DFT results

DFT-PBE predicts that GePb₃C₃Sn (space group Pmm2) ([100] axis strained uniaxially by -2.25%) has a density of states within about 0.2 eV of the Fermi energy of 0.187 states/eV per atom.
DFT-PBEsol predicts that Be₃Cd₂Zn₂S₇ (space group R3m) (cell parameters taken from Be₃Cd₂Zn₂Se₇) has an effective mass of electrons of 0.20 m₀.
PBE+D3(BJ) gives MoReS₂Se₂ (space group P3m1) a ΔHf of -0.53 eV atom⁻¹.
PBE+U gives Li₂MnRhF₇ (space group Ima2) a ΔHf of -2.63 eV atom⁻¹.
PBEsol+D3 predicts that K2Mg2SbBi (space group P4mm) (remark: doubtful) has a directional harmonic mean hole mass ⟨1/mh*⟩⁻¹ of 0.476 m₀.
DFT-PBEsol predicts that InSc₃Al₂N₆ (space group Cm) has a cell volume per atom of 12.3 Å3/atom.
DFT (r2SCAN) predicts that ordered MgSe₀.₄Te₀.₆ (space group C2/m) has a cell volume per atom of 24.0 Å3/atom.
GFN1-xTB (tight binding) gives GeSi4C5 (space group P3m1) a theoretical E_gap of 2.35 eV.